W(110) on Si2N2O(110) (sinoite structure); r²SCAN+rVV10; metal–substrate distance 1.93 Å
LaGaO3(120) (orthorhombic perovskite type) with an Au(001) overlayer; r²SCAN+rVV10; metal–substrate distance 1.72 Å
YVO4(100) (zircon type) with an Ir(111) overlayer; r²SCAN+rVV10; metal–substrate distance 2.04 Å
Hf-terminated SrHfO3(010) (orthorhombic perovskite type) with a CuAu(101) overlayer; r²SCAN+rVV10; metal–substrate distance 2.20 Å
Sr2TiO4(001) (K2NiF4 type) with a Nb(110) overlayer; r²SCAN+rVV10; metal–substrate distance 2.39 Å
K-terminated KMgF3(001) (cubic perovskite type) with an Al(111) overlayer; r²SCAN+rVV10 (remark: the interface didn't stay intact); metal–substrate distance 2.60 Å
YSi(111) (CrB type) with a Sn(100) overlayer; r²SCAN+rVV10; metal–substrate distance 2.43 Å
TiO2(110) (rutile structure) with a Ga(010) overlayer; r²SCAN+rVV10; metal–substrate distance 1.48 Å
ZrC(110) (rock salt type) with a W(110) overlayer; r²SCAN+rVV10; metal–substrate distance 1.65 Å
Zr(0001) on TiSi(110) (FeB structure); r²SCAN+rVV10; metal–substrate distance 1.39 Å
Nb(110) on TaN(10−10) (tungsten carbide structure); r²SCAN+rVV10; metal–substrate distance 1.78 Å
Cu(001) on SiO2(110) (rutile structure); r²SCAN+rVV10; metal–substrate distance 1.88 Å
V(110) on HfC(110) (rock salt structure); r²SCAN+rVV10; metal–substrate distance 1.48 Å
Na(110) on BaO-ended BaTiO3(001) (cubic perovskite structure); r²SCAN+rVV10; metal–substrate distance 2.84 Å
LaAlO3(11−20) (rhombohedral perovskite type) with an Al(111) overlayer; r²SCAN+rVV10; metal–substrate distance 2.08 Å
LaGaO3(120) (orthorhombic perovskite type) with a W(110) overlayer; r²SCAN+rVV10 (remark: the interface didn't stay intact); metal–substrate distance 1.29 Å
NiSi(111) (MnP type) with a Ru(0001) overlayer; r²SCAN+rVV10; metal–substrate distance 1.60 Å
Sc2Si2O7(110) (thortveitite type) with a TiN(001) overlayer; r²SCAN+rVV10; metal–substrate distance 2.02 Å
HfO2(210) (polar orthorhombic hafnia structure) with an Ag(111) overlayer; r²SCAN+rVV10; metal–substrate distance 2.07 Å
HfGeO4(001) (scheelite type) with a Pt(111) overlayer; r²SCAN+rVV10; metal–substrate distance 2.02 Å
Cu(001) on HfO2(101) (tetragonal zirconia structure); r²SCAN+rVV10; metal–substrate distance 1.71 Å
Al2SiO5(101) (andalusite type) with a CoAl(110) overlayer; r²SCAN+rVV10; metal–substrate distance 1.57 Å
Ga2O3(11−20) (corundum structure) with a Rh(001) overlayer; r²SCAN+rVV10; metal–substrate distance 1.68 Å
ZrO2(111) (baddeleyite structure) with an Au(001) overlayer; r²SCAN+rVV10; metal–substrate distance 2.02 Å